Q: What does G₀W₀@r2SCAN (with r2SCAN's spin-orbit coupling added) give for ZnInGaTe4 [I-4]?
A: The calculated Eg^dir (G0W0+SOC) is 1.78 eV and the calculated difference between the direct and fundamental band gaps (G0W0+SOC) is 0.00 eV.

Q: What does G₀W₀@r2SCAN (with r2SCAN's spin-orbit coupling added) give for SrHg2Te3 [Cc]?
A: The calculated Eg^dir (G0W0+SOC) is 1.11 eV and the calculated difference between the direct and fundamental band gaps (G0W0+SOC) is 0.12 eV.

Task: estimate the G₀W₀@r2SCAN (with r2SCAN's spin-orbit coupling added) result for schiavinatoite (NbBO4).
Answer: calculated Eg^dir (G0W0+SOC) 4.35 eV and calculated difference between the direct and fundamental band gaps (G0W0+SOC) 0.00 eV

Task: estimate the G₀W₀@r2SCAN (with r2SCAN's spin-orbit coupling added) result for CuAu-ordered Ga2AsP [P-4m2].
Answer: calculated Eg^dir (G0W0+SOC) 2.02 eV and calculated difference between the direct and fundamental band gaps (G0W0+SOC) 0.05 eV

Task: estimate the G₀W₀@r2SCAN (with r2SCAN's spin-orbit coupling added) result for tetragonal LaVO4.
Answer: calculated Eg^dir (G0W0+SOC) 5.26 eV and calculated difference between the direct and fundamental band gaps (G0W0+SOC) 0.05 eV

Task: estimate the G₀W₀@r2SCAN (with r2SCAN's spin-orbit coupling added) result for Mg3HgTe4 [P-43m].
Answer: calculated Eg^dir (G0W0+SOC) 2.24 eV and calculated difference between the direct and fundamental band gaps (G0W0+SOC) 0.00 eV

Task: estimate the G₀W₀@r2SCAN (with r2SCAN's spin-orbit coupling added) result for Ca2ZrTiGe2O10 [P-1].
Answer: calculated Eg^dir (G0W0+SOC) 5.66 eV and calculated difference between the direct and fundamental band gaps (G0W0+SOC) 0.10 eV

Q: What does G₀W₀@r2SCAN (with r2SCAN's spin-orbit coupling added) give for MoO3-II?
A: The calculated Eg^dir (G0W0+SOC) is 4.61 eV and the calculated difference between the direct and fundamental band gaps (G0W0+SOC) is 0.94 eV.